compound & space group & method & calculated onset–gap separation (E_onset − E_gap) [eV] & photon energy hν at the 10 per micron onset of direct absorption [eV] & direct-transition absorption coefficient α(589 nm) [per μm] & limiting efficiency of a 0.5-micrometre-thick solar cell based on the direct absorption spectrum [%] \\
\hline
InY3K4S8 & R-3m & r2SCAN+rVV10 shifted to the HSE06 gap & 0.18 & 3.74 & 0.00 & 12.1 \\